{"formula": "Ti₂Ba₃O₇", "sg": "Fmm2", "xc": "r2SCAN meta-GGA", "static dielectric constant": 35.7}
{"formula": "Ti₃K₅O₆F₅", "sg": "P2₁/m", "xc": "r2SCAN+rVV10, an upper bound", "ferroelectric double-well depth [meV/atom]": 0.0, "energy barrier for polarization reversal [meV/atom]": 0.0}
{"formula": "Zr₂BCl₂", "sg": "P3̄m1", "xc": "r2SCAN+D4", "density ρ [g/cm3]": 4.50, "signed distance to the hull of all other phases (positive above) [meV/atom]": -66, "density of states at the Fermi energy [per eV per atom]": 0.23}
{"formula": "K2PdAs2", "sg": "Cmcm", "xc": "HSE06 with spin-orbit coupling", "calculated energy gap [eV]": 1.56}